otherwise H-terminated Si(001)-(2×1) with rebonded SB steps, reaction SiH2Cl2(g) → SiH2Cl* + Cl* (dissociative adsorption) at two neighbouring rebonded atoms at a step's foot (bare Ge and bare Ge), 4.73 nm² surface cell by r2SCAN+rVV10 => interatomic distance of the newly created Si-Ge bond in the reaction product 2.37 Å, interatomic distance of the newly created Cl-Ge bond in the reaction product 2.20 Å
otherwise H-terminated Ge(001)-(2×1), reaction SiH3Cl(g) → SiH2Cl* + H* (dissociative adsorption) at the two atoms of one dimer (bare Ge and bare Ge), 2.56 nm² surface cell by r2SCAN+rVV10 => interatomic distance of the newly created Si-Ge bond in the reaction product 2.37 Å, interatomic distance of the newly created H-Ge bond in the reaction product 1.54 Å